Computed values

| compound | case | method | remark | result |
|---|---|---|---|---|
| O diffusion along the Σ9 (221)[1-10] symmetric tilt grain boundary in fcc Ir | - | GGA-PBEsol | the same calculation in r2SCAN missed its lab check | migration barrier of the interstitial O (along [1-10]) 0.16 eV; migration barrier of the interstitial O (along [11-4]) 2.05 eV |
| O diffusion along the coincidence interface of Ir(111) with two sheets of graphene | near-coincidence match of 13:16 surface cells, in-plane rotation 13.9°, misfit accommodated by straining graphene -0.5% and -0.5% | rev-vdW-DF2 | the same calculation in r2SCAN missed its lab check; an idealized interface | migration barrier of the interstitial O (along [-101]) 0.72 eV; migration barrier of the interstitial O (along [1-21]) 0.72 eV |
| O lattice diffusion in bcc Mo | - | GGA-PBEsol | the same calculation in r2SCAN missed its lab check; the path in the bulk is nearly flat, and its top is unsure | migration barrier of the interstitial O 0.07 eV |
| O diffusion along the Σ11 [11̄0] symmetric tilt boundary with a (113) boundary plane in fcc Au | - | r²SCAN | this method missed its lab check | migration barrier of the interstitial O (along [1-10]) 0.50 eV; migration barrier of the interstitial O (along [33-2]) 0.62 eV |